Formula, Space group, System, Functional, Remark, Result
W, Im-3m, substitutional Ca, optB86b-vdW on r2SCAN geometries, not checked against measurements, solution energy (against bulk Ca) 2.89 eV
"In-Ga-Zn oxide (amorphous, 3:2:1 metal atomic ratio)", -, "O atom (bonded to 2 In, 1 Ga and 1 Zn at 1.83 to 2.20 Å), quenched sample no. 4, free of defects", HSE06 on r2SCAN geometries, such values missed their lab check; a learned potential made the glass, quadrupole coupling C_Q of ¹⁷O -2.94 MHz
zinc-blende GaAs, F-43m, "pair made of Si incorporated on the Ga sublattice and a vacancy on the Ga sublattice, charge 0, spin 1, about C1 symmetry, nucleus: As with 3 Ga at 2.43 to 2.46 Å, 3.66 Å from the atom with the most spin", PBEsol on HSE06 geometries, "the ground state is unsure; rough, as it's sensitive to the k-mesh; the isotropic part lacks core polarization; in a test radical the isotropic part was over 25% off the all-electron value", isotropic ⁷⁵As hyperfine coupling a 54.8 MHz; axial ⁷⁵As hyperfine coupling b (A∥ = a + 2b) 6.08 MHz
CH3CH(CH2)CH3 adlayer on Al-terminated Ni2Al3(10-11), -, 1.21 nm² of surface per periodic cell, rev-vdW-DF2, "a forced packing, past saturation", work function (5.8 per nm²) 3.89 eV; mean Bader charge per adsorbate (5.8 per nm²) -0.75 e; work function (6.6 per nm²) 3.83 eV; mean Bader charge per adsorbate (6.6 per nm²) -0.72 e; work function (8.3 per nm²) 4.03 eV; mean Bader charge per adsorbate (8.3 per nm²) -0.69 e
baddeleyite-type HfO2, -, "pair made of In incorporated on the Hf sublattice and Y incorporated on the Hf sublattice, charge -1, spin 1/2, about C1 symmetry, nucleus: Hf with 7 O at 2.03 to 2.24 Å, 2.13 Å from the atom with the most spin", DD-PBE0 on HSE06 geometries, this charge is never the stable one, net spin on the atom (in its Voronoi cell) -0.010 electrons
clean Co(0001), -, "O atom (in C5MoO5; bonded to C, and to Co of the surface; one of 2 alike) of the adsorbed product of the step Mo(CO)6 → Mo(CO)5* + CO*, areal coverage of 1.19 per square nanometer", PBEsol ΔSCF on r2SCAN+rVV10 geometries, not checked against measurements; the product may have lower forms, "core-level O 1s binding-energy shift (relative to O bonded to C in gaseous hexacarbonylmolybdenum, after adding the adsorbate-free surface's work function) -3.64 eV"
bare Ta(110), -, "ordered monolayer of the alkyne C8H6 (R-C≡CH → RCC* + ½ H2, R = phenyl), 4.35 molecules per nm², 2 per cell", optB88-vdW on rev-vdW-DF2 geometries, this kind of calculation missed its lab check; such changes were mostly too negative; noisy by about 0.05 eV, change in work function on coating -0.75 eV
VN, P-6m2, "In diffusing by the vacancy mechanism, initial configuration In on N site plus V(N), ground-state pair has In shifted to the V site", r2SCAN meta-GGA, not checked against measurements; a structure wasn't relaxed in its final electronic state; an upper bound; activation energies built on it missed their lab check, migration barrier (within the (001) plane) 3.91 eV; upper bound on the migration barrier (in all three dimensions) 4.08 eV; top of the highest hop in which the guest moves (above the lowest guest-vacancy pair) 1.96 eV
bixbyite Y2O3, -, "pair made of Si incorporated on the Y sublattice and a vacancy on the O sublattice, charge -1, C1 symmetry, local vibrational mode: the 2nd highest of 2", PBEsol at r2SCAN's lattice, "its lab check passed, but had no case like this", harmonic wavenumber 668 cm-1
gaseous Co(MeCp)(chd), -, "name: (1,3-cyclohexadiene)(methylcyclopentadienyl)cobalt", ωB97M-V//ωB97X-D3(BJ), -, Co 3d share of the extra electron's orbital in the relaxed anion 62 %; C 2p share of the extra electron's orbital in the relaxed anion 34 %; root-mean-square radius of the extra electron's orbital in the relaxed anion 1.7 Å
Rh, Fm-3m, "(13 11 -1) surface, unreconstructed, vicinal to (110)", LDA on rescaled PBEsol geometries, not checked against measurements, work function 4.96 eV
Pt(CH2CHCH2)2 adsorbate on the Si-terminated (011) surface of PtSi (axis setting b < a < c) precovered with 5.7 I atoms per nm², -, 1.58 nm² of surface per periodic cell, rev-vdW-DF2, "this method missed its lab check on clean surfaces; the surface itself rearranges; the layer rearranges into a higher form than its reference, and a lower one may exist; an adsorbed state may be short-lived", adsorption energy (negative if bound) -0.72 eV; change in adsorption energy from the clean surface (positive if weaker) 3.16 eV
argutite (GeO2), -, "Ni incorporated on the Ge sublattice, in the q = 0 charge state", r2SCAN meta-GGA, -, Bader charge of O (mean over 6 atoms 1.9 Å from the defect's centre) -1.13 e; Bader charge of Ge (mean over 2 atoms 2.9 Å from the defect's centre) 2.58 e; Bader charge of O (mean over 4 atoms 3.4 Å from the defect's centre) -1.29 e; Bader charge of Ge (mean over 3 atoms 3.4 Å from the defect's centre) 2.58 e
c-Si, -, "substitutional O, spin magnetic moments of 1 and 0 μB in charge states +1 and 0, respectively", HSE06 hybrid DFT, "it has rearranged away from the named sites; a lower electronic state was found; one vibration describes it poorly; from an extrapolated curve; such barriers missed their lab check, and real ones can be far lower", Marcus capture barrier (hole capture at charge 0) 0.09 eV
"Si2Cl6 adsorbed on (100)-oriented, Co/Si-terminated CoSi after predeposition of 20.5 Co atoms per nm²", -, 1.17 nm² of surface per periodic cell, optB88-vdW//rev-vdW-DF2, the same calculation in rev-vdW-DF2 missed its lab check on clean surfaces; it may split as it lands; an adsorbed state may be short-lived; it binds differently on the clean surface, change in adsorption energy from the clean surface (positive if weaker) 0.76 eV
V_O with 2 added H near the a-Al2O3/a-SiO2 interface, -, "5.2 Å deep in a-Al2O3, measured from interface 1", HISS, one site in one model; a nearby site is lower; a lower state of another sort isn't counted; includes a wider rearrangement of the stack; a lower structure may be missing; the passivant doesn't stay bonded at the defect; an unsure charge correction; not checked against measurements, binding energy (positive if bound) relative to 2 free H atoms (Fermi level at the VBM of amorphous Al2O3) 11.75 eV